{"formula": "Pt2B", "sg": "P63/mmc", "case": "In_Pt center, sublattice concentration 1/16", "xc": "optPBE-vdW", "remark": "doubtful: it includes the strain energy of another functional's geometry", "substitution energy E_sub [eV]": -0.18}
{"formula": "RuPdGa2", "sg": "Fm-3m", "case": "Co substituting for Ru, 1 in 8", "xc": "MACE-MPA-0 (machine-learned potential)", "substitution energy E_sub [eV]": 0.47}
{"formula": "Cu3AsTe4", "sg": "I-42m", "case": "Ge_As center, sublattice concentration 1/4", "xc": "PET-OMAD-S (machine-learned potential)", "substitution energy E_sub [eV]": -0.60}
{"formula": "YGeS", "sg": "I4/mmm", "case": "Si substituting for Ge, 1 in 10", "xc": "PET-MAD-S 1.6 (machine-learned potential)", "substitution energy E_sub [eV]": 0.18}
{"formula": "Ga6AlAs4Sb3", "sg": "Cm", "case": "Se_Sb center (site 3 of 3), sublattice concentration 1/9", "xc": "r2SCAN+SOC", "remark": "doubtful: it includes the strain energy of another functional's geometry", "substitution energy E_sub [eV]": -0.12}
{"formula": "HfTa5C6", "sg": "P-3m1", "case": "W substituting for Hf, 1 in 4", "xc": "PET-OMAD-S (machine-learned potential)", "substitution energy E_sub [eV]": 2.69}
{"formula": "tetragonal SiS2", "sg": "I-42d", "case": "Mn_Si center, sublattice concentration 1/8", "xc": "PBEsol", "substitution energy E_sub [eV]": 1.84}
{"formula": "Cu2HgSnS2Se2", "sg": "C2", "case": "Br substituting for S, 1 in 8", "xc": "MS-B86bl", "remark": "doubtful: it includes the strain energy of another functional's geometry", "substitution energy E_sub [eV]": 0.50}
{"formula": "BiNiF6", "sg": "R-3", "case": "Zn_Ni center, sublattice concentration 1/4", "xc": "r2SCAN", "remark": "doubtful: the cells may differ in a second way, such as a distortion that only some of them made, so their differences needn't come from the stated change", "substitution energy E_sub [eV]": -0.72}
{"formula": "HfRhGe", "sg": "P31m", "case": "Zn substituting for Ge (next to 3 Hf and 6 Rh), 1 in 9", "xc": "r2SCAN", "substitution energy E_sub [eV]": 0.56}
{"formula": "MoCoNi2Si5", "sg": "I-4m2", "case": "Re_Mo center, sublattice concentration 1/5", "xc": "HSE06", "substitution energy E_sub [eV]": 0.55}
{"formula": "galena (PbS)", "sg": "Fm-3m", "case": "Ag substituting for Pb, 1 in 16", "xc": "LDA", "remark": "doubtful: it includes the strain energy of another functional's geometry", "substitution energy E_sub [eV]": 1.30}
{"formula": "SrPdSb", "sg": "I41md", "case": "Na substituting for Sr, 1 in 10", "xc": "HSE06", "substitution energy E_sub [eV]": 2.00}
{"formula": "Ga2Al3N5", "sg": "Imm2", "case": "Si substituting for Ga, 1 in 10", "xc": "PBEsol", "substitution energy E_sub [eV]": 0.06}
{"formula": "Y2Al3Si2", "sg": "C2/m", "case": "Zr substituting for Y, 1 in 8", "xc": "HSE06", "substitution energy E_sub [eV]": 0.22}
{"formula": "TiTaCo2Al4", "sg": "P4mm", "case": "Hf substituting for Ta, 1 in 4", "xc": "PBEsol", "substitution energy E_sub [eV]": -0.33}
{"formula": "Y2CS", "sg": "R-3m", "case": "Si_C center, sublattice concentration 1/7", "xc": "MS-PBEl", "remark": "doubtful: it includes the strain energy of another functional's geometry", "substitution energy E_sub [eV]": 0.70}
{"formula": "Cu3AsS4", "sg": "P-43m", "case": "Au_As center, sublattice concentration 1/4", "xc": "PBEsol", "substitution energy E_sub [eV]": 0.72}
{"formula": "Zr3PdCu2Al3", "sg": "P-62m", "case": "Ag_Cu center, sublattice concentration 1/12", "xc": "PBEsol", "substitution energy E_sub [eV]": 0.53}
{"formula": "Ti2Ni", "sg": "Fd-3m", "case": "Bi_Ti center (14-fold site), sublattice concentration 1/16", "xc": "PET-OMat-S (machine-learned potential)", "substitution energy E_sub [eV]": 0.36}
{"formula": "YInO3", "sg": "P63cm", "case": "C substituting for O (site 3 of 4), 1 in 18", "xc": "rMS-RPBEl", "remark": "doubtful: it includes the strain energy of another functional's geometry", "substitution energy E_sub [eV]": 7.99}
{"formula": "MgTe", "sg": "R-3m", "case": "Bi substituting for Mg, 1 in 14", "xc": "rSCAN", "remark": "doubtful: it includes the strain energy of another functional's geometry", "substitution energy E_sub [eV]": 2.80}
{"formula": "ZnSn2", "sg": "Fm-3m", "case": "Li substituting for Zn, 1 in 8", "xc": "HSE06", "remark": "doubtful", "substitution energy E_sub [eV]": -0.69}
{"formula": "SiO2", "sg": "P6322", "case": "Cr_Si center, sublattice concentration 1/12", "xc": "PBEsol", "substitution energy E_sub [eV]": 4.05}